gaseous GaMe2(NMe2); PBE0-D3(BJ); dipole moment 0.16 D; HOMO energy -5.98 eV; calculated HOMO-LUMO gap 5.65 eV; zero-point energy 402.9 kJ/mol; standard entropy at 298 K 411 J/(mol K); harmonic wavenumber of the strongest infrared band 2968 cm-1
the reaction Ru(EtCp)2(g) + 5/2 CH3OH(g) → Ru(s) + 7 C2H4(g) + 5/2 CO(g); CCSD(T) with measured sublimation enthalpies; reaction enthalpy at 298 K 5.05 eV
polar orthorhombic (Pca21) ZrO2 with N on 3.12% of the anion sites and compensating vacancies on 1.56% of the O sites, stress-free, Zr32O61N2 cell, uniform polarization reversal with oxygen crossing the cation planes, through Pbcm; r²SCAN+rVV10 (remark: this method missed its lab check; real films switch at far lower fields); intrinsic coercive field from the path's steepest slope (forward) 15.3 MV/cm; intrinsic coercive field from the path's steepest slope (backward) 14.4 MV/cm
the gas-phase ligand exchange MoF6 + SiH(CH3)3 → MoHF5 + SiF(CH3)3; transition-state theory with Eckart tunneling on PW6B95-D3(BJ)//ωB97X-D3(BJ) (remark: not checked against measurements; part of the path wasn't followed, so the barrier may be higher); log10 of the rate constant in cm³ molecule⁻¹ s⁻¹ (100 °C, high-pressure limit) -21.6; log10 of the rate constant in cm³ molecule⁻¹ s⁻¹ (200 °C, high-pressure limit) -20.1; log10 of the rate constant in cm³ molecule⁻¹ s⁻¹ (300 °C, high-pressure limit) -19.1; log10 of the rate constant in cm³ molecule⁻¹ s⁻¹ (400 °C, high-pressure limit) -18.4
α-cristobalite SiO2(101) with 4.9 Q3 silanols (single Si-OH) per nm², reaction O-H* + Cu(acac)2 → O-Cu(acac)* + Hacac (first ligand exchange), 1.63 nm² cell; ωB97M-V//r²SCAN+rVV10 (remark: not checked against measurements); adsorption energy before reaction (negative if bound) -1.44 eV; reaction energy (from the separated reactants to the separated products) 0.11 eV; reaction energy (from the separated reactants to the separated products, at the best site found) 0.05 eV; reaction energy (from the separated reactants to the adsorbed products, before desorption) -1.11 eV; desorption energy of the gaseous product 1.22 eV
amorphous Al2O3 with 7.2 OH per nm², reaction [C2F3O2]* + MoO2Cl2 → Cl* + [C2F3O2]MoO2Cl* at a full inhibitor layer of CF3COOH (bound by CF3COOH + OH* → C2O2F3* + H2O; 3.6 per nm²), less one molecule per cell,, 1.11 nm² cell, gas at 10 Pa; transition-state theory on rev-vdW-DF2//r²SCAN+rVV10 (remark: not checked against measurements; one patch of a glass that a learned potential made; the slab has a lower form; with estimated vibrations); log10 of the rate constant of the reaction from the adsorbed state in s⁻¹ (400 °C) 0.9
gas-phase dissociative ionization e⁻ + RhCp(CO)(NCMe) → Rh(CO)(NCMe)⁺ + Cp + 2 e⁻, NCMe: acetonitrile; PBE0-D3(BJ)//ωB97X-D3(BJ) (remark: not checked against measurements; a ground state's spin is unsure); thermochemical threshold energy at 0 K 9.59 eV
WSi2 (space group I4/mmm), interstitial C; RPBE (remark: not checked against measurements); formation energy relative to that of C's most stable site (extreme W-rich limit, where a native defect costs no energy) 2.18 eV; formation energy relative to that of C's most stable site (extreme Si-rich limit, where a native defect costs no energy) 1.44 eV; formation energy relative to that of C's most stable site (chemical potentials midway between their two extremes) 0.97 eV